Simulation summary

CsTa(PO4)2 (C2/m, monoclinic) | DFT-r2SCAN | electronic permittivity 2.79 | ionic permittivity 5.83 | refractive index 1.67 | birefringence 0.088 | reflectance below the gap 0.063 | electronic polarisability 18.1 Å³ per formula unit
Zn2SiS4 (I-42m, tetragonal) | DFT-r2SCAN | nearest neighbours (Si–S) 2.13 Å | nearest neighbours (Zn–S) 2.34 Å
BaIn2P2 (P21/m, monoclinic), calculated at 300 K | r²SCAN+rVV10 | lattice thermal conductivity within one 100 nm grain (a) 1.8 W/(m K) | lattice thermal conductivity within one 100 nm grain (b) 3.4 W/(m K) | lattice thermal conductivity within one 100 nm grain (c) 1.2 W/(m K)
ordered Ba0.25Sr0.75O (Cmmm, orthorhombic) | DFT-r2SCAN | energy of formation -2.90 eV/atom
AgIn5Se4S4 (P-42m, tetragonal) | r²SCAN and r²SCAN+rVV10 (remark: signs depend on the cell's orientation) | Pockels coefficient (r41) -4.37 pm/V | Pockels coefficient (r63) -4.29 pm/V
LiGa(NH2)4 (P21, monoclinic) | r²SCAN+rVV10 and r²SCAN | strongest infrared line 523 cm-1 | strongest infrared line's intensity 328 km/mol | total infrared intensity 3096 km/mol | highest polar longitudinal frequency 3569 cm-1
AgIn2SbTe2 (Cmc21, orthorhombic) | r²SCAN+rVV10 | mean on site force constant (Ag) 58 N/m | mean on site force constant (In) 98 N/m | mean on site force constant (Sb) 129 N/m | mean on site force constant (Te) 93 N/m
Ba2Zn2Ga2Cr7Sn2O22 (P-3m1) | r²SCAN+U | vibrational free energy (50 K) 70 meV/atom | vibrational free energy (100 K) 69 meV/atom | vibrational free energy (200 K) 61 meV/atom | vibrational free energy (298 K) 46 meV/atom | vibrational free energy (600 K) -34 meV/atom | vibrational free energy (1000 K) -195 meV/atom
B20 FeGe | DFT-r2SCAN | mean phonon frequency (Fe) 191 cm-1 | mean phonon frequency (Ge) 169 cm-1
MgSO4 (Cmcm, orthorhombic) | DFT-r2SCAN | mean static permittivity 6.5 | mean polar phonon 73 meV | mean phonon 65 meV; vs lab value: MgSO4 (phase not stated): static permittivity = 8.2 (293 K, at 500 kHz)
ordered GeTe0.25Se0.75 (R3m, rhombohedral), electron transport | HSE06 + spin-orbit coupling | Seebeck coefficient at 300 K (doping 1e+18 per cm³) -347 μV/K | Seebeck coefficient at 300 K (doping 1e+19 per cm³) -179 μV/K | Seebeck coefficient at 300 K (doping 1e+20 per cm³) -59 μV/K
AgMgAsO4 (I-4, tetragonal) | DFT-r2SCAN | mean on site force constant (Ag) 48 N/m | mean on site force constant (Mg) 206 N/m | mean on site force constant (As) 801 N/m | mean on site force constant (O) 270 N/m
Bi(SeO3)Cl (P212121, orthorhombic), calculated at 300 K | DFT-r2SCAN | lattice thermal conductivity (a) 0.67 W/(m K) | lattice thermal conductivity (b) 1.3 W/(m K) | lattice thermal conductivity (c) 1.1 W/(m K)
Sr2MgBiSb (Cmc21) | DFT-r2SCAN | powder d 10.1 pm/V | largest d with pump and harmonic polarised alike 15.2 pm/V | Miller ratio 0.020 pm/V
ordered Ba0.5Sr0.5AgSeF (P4mm, tetragonal), electron transport | HSE06 + spin-orbit coupling | Seebeck coefficient at 600 K (doping 1e+18 per cm³) -436 μV/K | Seebeck coefficient at 600 K (doping 1e+19 per cm³) -243 μV/K | Seebeck coefficient at 600 K (doping 1e+20 per cm³) -89 μV/K
Cu2In2O5 (Pna21, orthorhombic) | DFT-r2SCAN | specific heat at 300 K 0.414 J/(g K)
Cu2SiSeS2 (Imm2, orthorhombic) | DFT-r2SCAN | static permittivity 10.7
SiAs4Se8 (F-43m, cubic), calculated at 300 K | r²SCAN+rVV10 | frequency below which heat is carried in 100 nm grains (50%) 31 cm-1 | frequency below which heat is carried in 100 nm grains (90%) 89 cm-1
SrSb2O4 (C2/m, monoclinic), p-type conduction | r²SCAN + spin-orbit coupling | highest power factor over relaxation time (300 K) 7.2 ×10¹⁰ W/(m K² s) | highest power factor over relaxation time (600 K) 25 ×10¹⁰ W/(m K² s) | highest power factor over relaxation time (900 K) 35 ×10¹⁰ W/(m K² s)
NdSb (Fm-3m, cubic), p-type conduction | r²SCAN + spin-orbit coupling (remark: The undoped crystal's own electrons and holes change the coefficient by 10 μV/K or more up to 10²¹ per cm³ at 300 K, up to 10²¹ at 600 K and up to 10²¹ at 900 K, and the second set's often at heavier doping and lower temperature too. Those values, of which some even have their sign reversed, hang on the overlap, and on giving electrons and holes the same relaxation time. r2SCAN can close a real gap. In the DFT code and without spin-orbit coupling, HSE06 gives these bands no gap) | highest power factor over relaxation time (300 K) 0.61 ×10¹⁰ W/(m K² s) | highest power factor over relaxation time (600 K) 3.6 ×10¹⁰ W/(m K² s) | highest power factor over relaxation time (900 K) 8.1 ×10¹⁰ W/(m K² s)
MgCrO3 (P-1, triclinic) | DFT-HSE06 | electronic permittivity 4.87 | refractive index 2.21 | birefringence 0.373 | reflectance below the gap 0.142 | electronic polarisability 6.60 Å³ per formula unit
RhPO4 (Imma) | r²SCAN + spin-orbit coupling (remark: The undoped crystal's own electrons and holes change the coefficient by 10 μV/K or more up to 10¹⁸ per cm³ at 900 K, and the second set's often at heavier doping and lower temperature too. Those values hang on the gap, and on giving electrons and holes the same relaxation time. r2SCAN usually makes a gap too narrow. HSE06 gives these bands a gap of 3.14 eV) | undoped conductivity over relaxation time (a, 900 K) 0.00026 ×10¹⁸ per Ω m s | undoped conductivity over relaxation time (b, 900 K) 0.0037 ×10¹⁸ per Ω m s | undoped conductivity over relaxation time (c, 900 K) 0.00052 ×10¹⁸ per Ω m s
In3O3N (R-3m, rhombohedral), calculated at 300 K | DFT-r2SCAN | lattice thermal conductivity (a) 19 W/(m K) | lattice thermal conductivity (b) 19 W/(m K) | lattice thermal conductivity (c) 21 W/(m K)
NdP5 (P21/m, monoclinic), calculated at 300 K | DFT-r2SCAN | median speed (heat carriers along the worst direction) 1.7 km/s | median lifetime (heat carriers along the worst direction) 19 ps